According to r2SCAN molecular dynamics, the recoil ejection of HfF2 from the surface of fluorinated monoclinic HfO2(-111), with 18.3 F per nm², then modified (O replaced by 2 F: 2.3 per nm²) (single-trajectory MD, 10.04 eV recoil of the whole HfF2 group along the outward surface normal, 5 Hf-F bonds to the surface, Hf 1.52 Å below the highest atom, 1.31 nm² cell, 0 K, departing fragment including ligands taken along by the kicked atoms and excluding any that broke off) (remark: may be off, as the trajectory didn't conserve energy well) has a restoring force on the departing fragment at 20.04 fs of 4.05 eV/Å, a restoring force on the departing fragment at 38.04 fs of 4.88 eV/Å, a restoring force on the departing fragment at 59.04 fs of 4.57 eV/Å, a restoring force on the departing fragment at 89.04 fs of 3.99 eV/Å, a restoring force on the departing fragment at 130.93 fs of 3.27 eV/Å and a restoring force on the departing fragment at 177.77 fs of -3.37 eV/Å.